Calculated properties

When triclinic RbMnO<sub>2</sub> (space group P-1) is calculated with r2SCAN+U, the avg. Bader vol. (Rb) is 25.8 Å^3, the avg. Bader vol. (Mn) is 10.5 Å^3 and the avg. Bader vol. (O) is 15.7 Å^3.

We ran r²SCAN on monoclinic Ba<sub>2</sub>GdCu<sub>5</sub>S<sub>6</sub> (space group C2/m) and found that its DOS-weighted average of E − E<sub>VBM</sub> over occupied Cu 3d states is -2.17 eV, its number of electrons in occupied 3p states per S atom is 5.1 and its DOS-weighted average of E − E<sub>VBM</sub> over occupied S 3p states is -3.58 eV.

When orthorhombic CaMgPtIn (space group Cmc2<sub>1</sub>) is calculated with r²SCAN, the ρλ product along the least favorable axis is 40.2 ×10⁻¹⁶ Ω m².

When Pu2Rh3Si (space group R-3m) is calculated with r²SCAN, the Bader partial charge averaged over Pu sites is 1.17 e, the Bader partial charge averaged over Rh sites is -0.85 e and the Bader partial charge averaged over Si sites is 0.22 e.

As measured, YCu3Te3 (trigonal, P-3) has a density of 6.4 g/cm³ (pycnometric). When YCu3Te3 (space group R-3) is calculated with r²SCAN, the energy above the convex hull is 45 meV atom⁻¹, the cohesion energy is 3.84 eV atom⁻¹, the volumetric mass density is 6.58 g/cm³ and the DFT+SOC formation energy is -0.599 eV atom⁻¹.

When Cu2CrTe4 (space group I-42m) is calculated with r2SCAN+rVV10, the Bader partial charge averaged over Cu sites is 0.13 e, the Bader partial charge averaged over Cr sites is 0.89 e and the Bader partial charge averaged over Te sites is -0.29 e.

We ran r2SCAN shifted to the HSE06 gap on hexagonal KNbS<sub>2</sub> (space group P6<sub>3</sub>/mmc) and found that its n(E ⊥ c) at 589 nm is 4.50 and its refractive index along the c axis at 589 nm is 3.14.

We ran r²SCAN on orthorhombic In<sub>2</sub>TiO<sub>5</sub> (space group Cmcm) and found that its non-SOC r2SCAN band gap is 3.18 eV.